Q: What does r²SCAN+rVV10 give for Rb2ZrBr4Cl2 [I4/mmm]?
A: The CBM effective mass is 1.70 m0.

Task: estimate the HSE06 result for Ag4HfF10 [I4/m].
Answer: calculated E_gap 0.34 eV

Q: What does r2SCAN give for CeV2Al20 [Fd-3m]?
A: The average Ce Bader charge is 1.07 e, the average V Bader charge is -0.38 e and the average Al Bader charge is -0.02 e.

Q: What does HSE06 give for monoclinic TlPdBr3 [No. 15]?
A: The calculated E_gap is 1.73 eV.

Task: estimate the HSE06 result for monoclinic FeCrV4O12 [No. 5].
Answer: calculated E_gap 2.41 eV

Task: estimate the r²SCAN shifted to the HSE06 gap result for monoclinic BaBiZnF7 [No. 14].
Answer: absorption threshold for vertical transitions at α = 1 μm⁻¹ 6.78 eV, calculated absorption edge offset above E_g 0.07 eV, absorption threshold for vertical transitions at α = 10 μm⁻¹ 6.87 eV, direct contribution to the absorption coefficient at 589 nm 0.00 per μm and ideal PCE at 0.5 μm absorber thickness (direct transitions only) 0.0 %

Q: What does r²SCAN shifted to the HSE06 gap give for trigonal LiAgPtF6 [No. 163]?
A: The refractive index at 589 nm (E ⊥ c) is 1.81 and the c-axis refractive index at 589 nm is 1.84.

Q: What does r2SCAN give for TiNi2Au [Pmmn]?
A: The nearest-neighbour Ti–Ni distance is 2.56 angstrom and the nearest-neighbour Ni–Au distance is 2.59 angstrom.

Task: estimate the r2SCAN result for tetragonal Pd12Cu3Ag [No. 123].
Answer: formation energy from the elements -0.05 eV atom⁻¹

Q: What does HSE06 give for trigonal Ce2N2Se [No. 164]?
A: The calculated direct gap E_g^dir is 1.90 eV and the calculated electronic band gap E_g with SOC included is 1.87 eV.

Task: estimate the r2SCAN result for Hf2MnCo [P4/mmm].
Answer: elastic stiffness constant C11 267 GPa, elastic stiffness constant C12 133 GPa, elastic stiffness constant C13 94.5 GPa, elastic stiffness constant C33 304 GPa, elastic stiffness constant C44 66.1 GPa and elastic stiffness constant C66 106 GPa

Q: What does r2SCAN give for orthorhombic SrPtGe2 [No. 63]?
A: The intensity reflection coefficient at 450 nm is 43 %, the intensity reflection coefficient at 550 nm is 42 %, the intensity reflection coefficient at 633 nm is 46 % and the intensity reflection coefficient at 650 nm is 47 %.

Q: What does r²SCAN+SOC give for Zr3Co2IrGa3 [P-62m]?
A: The Co orbital moment for magnetization along the c axis is 0.039 μ_B and the orbital magnetic moment of cobalt with spins along the a axis is 0.049 μ_B.

Task: estimate the r2SCAN result for tetragonal LaIr2GeAs [No. 129].
Answer: ρλ product along the least favorable axis 46.3 ×10⁻¹⁶ Ω m²

Q: What does r2SCAN give for TaNb14Zn [P4/mmm]?
A: The Fermi-level density of states g(E_F) in the presence of SOC is 1.11 per eV per atom and the cohesive energy with SOC is 6.12 eV atom⁻¹.

Task: estimate the r2SCAN result for orthorhombic Sr3Pt2Sn3 [No. 63].
Answer: average interband ε₂ between 800 and 2500 nm 22

Task: estimate the r2SCAN result for monoclinic YAg2SnSe4 [No. 10].
Answer: formation energy from the elements -0.85 eV atom⁻¹

Q: What does r2SCAN give for monoclinic Pu3Au4Zn2 [No. 12]?
A: The plasma frequency is 1.96 eV, the √⟨v_F²⟩ is 2.25 ×10⁵ m/s, the resistivity–mean free path product (ρλ) is 32.6 ×10⁻¹⁶ Ω m², the plasma frequency along the direction where it is lowest is 1.70 eV, the largest principal plasma frequency is 2.15 eV and the best-axis ρλ is 29.5 ×10⁻¹⁶ Ω m².

Task: estimate the HSE06 result for Sr3CaSb2O9 [P21/c].
Answer: calculated direct gap E_g^dir 3.48 eV, calculated electronic band gap E_g with SOC included 3.47 eV and calculated direct band gap with SOC 3.47 eV

Task: estimate the r²SCAN+rVV10 result for C7H5BF2O3 [P21/c].
Answer: CBM effective mass 5.90 m0

Q: What does r2SCAN give for VCoSb [F-43m]?
A: The net magnetization is 0.33 μ_B/atom.
Experimentally, it has a saturation moment per atom of 0.06 μB (C1b, annealed at 850 C, weak itinerant ferromagnet, static magnetization).

Task: estimate the r²SCAN+SOC result for tetragonal Zr2Ni2GaBi [No. 122].
Answer: SOC-induced valence-band spin splitting 0.00 meV, conduction band spin-splitting energy 12 meV and conduction-band spin-splitting coefficient α 0.29 eV Å

Q: What does r2SCAN give for Ru2TiGe [P4/mmm]?
A: The principal component of the electric field gradient at the ruthenium site is 3.91 ×10²¹ V/m², the (V_xx − V_yy)/V_zz at the Ru site is 0.59, the magnitude of e²qQ/h at the Ru site is 43.5 MHz, the highest ν_NQR(Ru) is 12.3 MHz, the principal component of the electric field gradient at the titanium site is -2.67 ×10²¹ V/m² and the (V_xx − V_yy)/V_zz at the Ti site is 0.00.

Task: estimate the r²SCAN+U result for Na4Fe2(PO4)3 [R-3c].
Answer: critical temperature for antiferromagnetic order 46 K, molecular-field ordering temperature 199 K, Curie–Weiss θ 132 K, total magnon bandwidth W_mag 42 meV and spin-wave velocity v_sw (maximum) 2.1 km/s